{"formula": "Hf₂SnGeO₈", "sg": "Cmm2", "xc": "HSE", "enthalpy of formation [eV per atom]": -2.58}
{"formula": "Sb2SnSe5", "sg": "P1", "xc": "r2SCAN+D3(BJ)", "enthalpy of formation [eV per atom]": -0.24}
{"formula": "Ta₃Mo₃Al₂C₄", "sg": "P3̄m1", "xc": "HSE", "calculated E_g [eV]": 0.00}
{"formula": "antiperovskite La3InO", "sg": "Pm-3m", "case": "at 0.5 GPa", "xc": "GGA-PBEsol", "mean atomic volume [Å3/atom]": 25.0}
{"formula": "TaTiN₂", "sg": "P321", "xc": "GGA-PBEsol", "ρ(300 K) [μΩ cm]": 38.9}
{"formula": "BaSnN₂", "sg": "I4̄2d", "xc": "PET-OMAD-S (machine-learned potential)", "remark": "without LO-TO splitting", "maximum zone-center phonon frequency (no LO-TO splitting) [cm-1]": 658}
{"formula": "Li3BrICl", "sg": "Cc", "case": "+1.5% biaxial strain in the (100) plane", "xc": "HSE", "calculated E_g [eV]": 5.47}
{"formula": "YZn2Ge", "sg": "P4/mmm", "case": "+0.8% biaxial strain in the (001) plane", "xc": "HSE", "density of states within about 0.2 eV of the Fermi energy [states/eV per atom]": 0.235, "average band velocity magnitude at E_F [10⁵ m/s]": 10.71, "energy relative to the unstrained structure [meV atom⁻¹]": 1.453, "average in-plane stress (tensile positive) [GPa]": 1.499}
{"formula": "Mn2VO4", "sg": "C2/m", "xc": "GGA-PBEsol", "remark": "not the ground state", "density [g/cm³]": 4.535, "mean nearest-neighbour distance [Å]": 1.915, "lattice parameter along the a axis [Å]": 11.24, "cell length b [Å]": 3.112, "c-axis length [Å]": 5.032, "angle between the a and c axes of the conventional cell [°]": 110.7}
{"formula": "Mg₂AsN₃", "sg": "Cmc2₁", "xc": "r²SCAN", "static dielectric constant": 8.6}
{"formula": "CuNiGe3O8", "sg": "Cm", "case": "-2.25% biaxial strain in the (100) plane", "xc": "BEEF-vdW", "calculated E_g [eV]": 0.44}
{"formula": "Mg₂AsH", "sg": "R3̄m", "xc": "PET-MAD-S 1.6+D3(BJ) (machine-learned potential)", "mean atomic volume [Å3/atom]": 21.5}
{"formula": "ScInN₂", "sg": "R3̄m", "xc": "vdW-DF-cx", "electron effective mass [mₑ]": 0.41}
{"formula": "Ga₅As₄Sb", "sg": "R3m", "case": "at 6 GPa", "xc": "GGA-PBEsol", "lowest zone-centre optic mode frequency (negative when imaginary) [cm-1]": 32.90}
{"formula": "GaAl₂P₃", "sg": "P3m1", "case": "at 2 GPa", "xc": "HSE", "calculated E_g [eV]": 2.22}
{"formula": "RbMgInCl6", "sg": "P312", "xc": "PET-OMAD-S (machine-learned potential)", "lowest zone-centre optic mode frequency (negative when imaginary) [cm-1]": 51.44}
{"formula": "RbCdIrIBr₃Cl₂", "sg": "P1", "xc": "r²SCAN", "mean atomic volume [Å3/atom]": 33.9}
{"formula": "LaY₂HfO", "sg": "P4/mmm", "xc": "GGA-PBEsol", "elastic constant C33 [GPa]": 133.3, "elastic constant C44 [GPa]": 53.06, "Drude plasma energy ħω_p averaged over directions [eV]": 3.643, "free-carrier plasma energy in the ab plane [eV]": 3.508, "free-carrier plasma energy in the c direction [eV]": 3.898, "ρ_0λ averaged over transport directions [10⁻¹⁶ Ω m²]": 13.51}
{"formula": "Ba₂PBr", "sg": "R3̄m", "xc": "GGA-PBEsol", "bulk elastic modulus [GPa]": 32}
{"formula": "Cu4MnSe4", "sg": "I-42m", "xc": "PET-OMat-S (machine-learned potential)", "G_H [GPa]": 21.69, "E_VRH [GPa]": 58.23, "elastic constant C11 [GPa]": 81.25, "elastic constant C12 [GPa]": 48.56, "elastic constant C13 [GPa]": 52.29, "elastic constant C33 [GPa]": 87.68}
{"formula": "La2MnFeO6", "sg": "R-3", "xc": "DFT-LDA", "magnetic moment [μ_B/atom]": 0.70}
{"formula": "NaAgIn₂S₂Te₂", "sg": "C2", "xc": "r2SCAN+D3(BJ)-ATM", "enthalpy of formation [eV per atom]": -0.68}
{"formula": "SrInGa", "sg": "P3m1", "xc": "r²SCAN", "remark": "doubtful: it relaxed to a cell whose proportions differ from the given one's by over 8%", "enthalpy of formation [eV per atom]": -0.55}
{"formula": "Be₄Se₃O", "sg": "P4̄3m", "case": "+2% uniaxial strain along [110]", "xc": "PET-OMat-S (machine-learned potential)", "mean atomic volume [Å3/atom]": 14.5}
{"formula": "Mn₄Al₃Ge", "sg": "P4/mmm", "xc": "GGA-PBEsol", "bulk elastic modulus [GPa]": 172}
{"formula": "ZrAuGa", "sg": "F-43m", "xc": "GGA-PBEsol", "remark": "doubtful", "relative permittivity ε_r (electronic contribution, averaged over directions)": 22.85, "directionally averaged long-wavelength refractive index": 4.780}
{"formula": "BeCd2Te3", "sg": "P3m1", "xc": "GGA-PBEsol", "lowest zone-centre optic mode frequency (negative when imaginary) [cm-1]": 26.56, "Tr(κ_L)/3 at 300 K [W/m·K]": 4.053, "lattice contribution to the thermal conductivity normal to the c axis at 300 K [W/m·K]": 4.107, "κ_L along the c axis at 300 K [W/m·K]": 3.947, "isotropic average of the lattice thermal conductivity tensor at 300 K in the absence of isotopic disorder [W/m·K]": 4.131}
{"formula": "LiYS₂", "sg": "I4̄2d", "xc": "r²SCAN", "static dielectric constant": 7.0}
{"formula": "RuPt", "sg": "P4/mmm", "xc": "r2SCAN+SOC", "density of states within about 0.2 eV of the Fermi energy [states/eV per atom]": 1.356}
{"formula": "ZrMn₂S₆", "sg": "P3̄m1", "xc": "HSE", "highest spin magnetic moment among all atomic sites [μB]": 3.567}
{"formula": "Au₃TaSe₂Te₂", "sg": "Cmm2", "xc": "r²SCAN", "density [g/cm³]": 8.333, "mean nearest-neighbour distance [Å]": 2.581, "lattice parameter along the a axis [Å]": 8.556, "cell length b [Å]": 8.944, "c-axis length [Å]": 6.172, "avg. NN distance at the Au site (4 neighbors) [Å]": 2.661}
{"formula": "Ca₂Au₂PSb", "sg": "P3m1", "xc": "WC", "lowest zone-centre optic mode frequency (negative when imaginary) [cm-1]": 54.83}